{"formula": "monolayer WSe2 on NbS2", "xc": "r²SCAN+rVV10", "unrelaxed W_sep [J m-2]": 0.379, "interlayer distance [Å]": 3.175, "WF of the contact [eV]": 6.292, "ΔE_vac on adding the sheet [eV]": -0.891}